Simulation summary

Compound  Space group  Case  Functional  Remark  Result
Sr5Ca3Si4  #6  neutral point defect V_Si (site 1 of 4), 24-atom host supercell, chemical potentials taken from the elemental phases  MACE-MPA-0+D3(BJ) (machine-learned potential)  -  formation energy E_f 2.27 eV
YZrN2  #123  (110) face, 9.4 Å thick layer  r2SCAN  -  average distance from each atom to its closest neighbor 2.271 Å; extent of the slab's atomic coordinates along the surface normal 7.158 Å; shortest interatomic distance 2.090 Å
UAl3  Pm-3m  (111) surface, 9.7 Å film  MS-PBEl  not the ground state; doubtful  WF 3.51 eV
InNiGe  F-43m  neutral Ni-on-Ge antisite, 24-atom cell, from the pure elements  BEEF-vdW  doubtful: it includes the strain energy of another functional's geometry  formation energy E_f 0.52 eV
CrAl4  -  (101) slab, thickness ≈ 12 Å, indexed as {215} in the underlying tetragonal cell  PBEsol  -  a-axis length 4.866 Å; b-axis lattice constant 4.866 Å; average distance from each atom to its closest neighbor 2.604 Å; separation of the outermost nuclei along the surface normal 11.55 Å
VNiGe  #11  (001) face, 13.4 Å thick layer  N12  -  DOS within ~0.2 eV of EF 0.840 states/eV per atom
CsCl-type CoSi  #221  point defect Nb_Co, 25% Nb doping  PBEsol  -  DOS within ~0.4 eV of EF 0.597 states/eV per atom; degree of spin polarisation around EF -4.38 %
Ti3GeC  Cmcm  (110) surface, 6.0 Å film  vdW-DF2  -  DOS within ~0.2 eV of EF 0.989 states/eV per atom